SevenNet-0+D3(BJ) (machine-learned potential) predicts that ordered Zr0.5Ti0.5NiSi (R3m, #160) has an enthalpy of formation of -0.73 eV per atom. r2SCAN meta-GGA gives La2Li3AlSn4 (P-4m2) an enthalpy of formation of -0.65 eV per atom. r2SCAN meta-GGA gives V5MoFe4 (P4/mmm, #123) (remark: doubtful) an enthalpy of formation of -0.06 eV per atom. r2SCAN meta-GGA predicts that ordered Cu2HfTe2.5S0.5 (Cm, #8) has an enthalpy of formation of -0.64 eV per atom. HSE06 hybrid DFT predicts that SrFeRhAs2 (F222, #22) (F222-ordered) (remark: doubtful: it includes the strain energy of another functional's geometry) has an enthalpy of formation of -0.53 eV per atom. OFR2 predicts that Zr2IrCo (R-3m, #166) (remark: doubtful: it includes the strain energy of another functional's geometry) has an enthalpy of formation of -0.62 eV per atom. GGA-PBEsol predicts that Zr2Pd2InAs (I-42d, #122) has an enthalpy of formation of -0.74 eV per atom. GGA-PBEsol predicts that TiAlV2Pd12 (I4/mmm) has an enthalpy of formation of -0.46 eV per atom. HSE06 hybrid DFT gives ordered Hf0.5Ti0.5SeTe (C2/m, #12) (remark: doubtful: it includes the strain energy of another functional's geometry) an enthalpy of formation of -1.15 eV per atom. r2SCAN meta-GGA predicts that ZrFeCoGa (F-43m) has an enthalpy of formation of -0.25 eV per atom. r2SCAN meta-GGA gives MoIr2 (P6/mmm, #191) an enthalpy of formation of -0.08 eV per atom. SCAN gives Ni3Cd (I4/mmm, #139) (remark: doubtful: it includes the strain energy of another functional's geometry) an enthalpy of formation of 0.17 eV per atom. MACE-MPA-0 (machine-learned potential) predicts that Rb2Li2ZrS4 (P1, #1) has an enthalpy of formation of -1.30 eV per atom. SevenNet-0 (machine-learned potential) predicts that Ti3Ni2In3 (P-62m) has an enthalpy of formation of -0.33 eV per atom. GGA-PBEsol predicts that ordered Hg0.5Zn0.5Te (P3m1, #156) has an enthalpy of formation of -0.24 eV per atom. GGA-PBEsol predicts that MnBBiO (Pmc21, #26) has an enthalpy of formation of -0.37 eV per atom. MACE-MPA-0 (machine-learned potential) predicts that NbRuIr2 (P4/mmm, #123) has an enthalpy of formation of -0.48 eV per atom. MACE-MPA-0 (machine-learned potential) predicts that Cd4MgS3Te2 (Cm) has an enthalpy of formation of -0.66 eV per atom. MACE-MPA-0 (machine-learned potential) gives PbBiSbB2O7 (R3, #146) an enthalpy of formation of -1.84 eV per atom. HSE06 hybrid DFT predicts that Ca5Au4In (P4/mmm) (remark: doubtful: it includes the strain energy of another functional's geometry) has an enthalpy of formation of -0.67 eV per atom. GGA-PBEsol predicts that HfMnCoPt (Pmmm, #47) has an enthalpy of formation of -0.51 eV per atom. DFT-LDA predicts that Hf2OsIn (P4/mmm, #123) has an enthalpy of formation of -0.42 eV per atom. RPA@r²SCAN predicts that Cs2Te5 (C2/m, #12) has an enthalpy of formation of -0.67 eV per atom. RPA@PBEsol predicts that V3MoAl2C2 (P3m1) (remark: doubtful: it includes the strain energy of another functional's geometry) has an enthalpy of formation of -0.46 eV per atom.